Task: estimate the PET-OMat-S (machine-learned potential) result for CsMnSb (P4/nmm).
Answer: volume 35.7 Å³/atom

Task: estimate the PBEsol result for Fe5PtPdNi (Amm2).
Answer: longest distance from Pt to its first shell of neighbours 2.610 Å

Task: estimate the PBEsol result for Ca3NbN3 (Cmcm) (remark: doubtful).
Answer: mean electronic relative permittivity 9.887 and long-wavelength refractive index (mean over directions) 3.144

Task: estimate the r2SCAN+D3(BJ) result for Nb2PtSe6 (C2/m).
Answer: volume 22.0 Å³/atom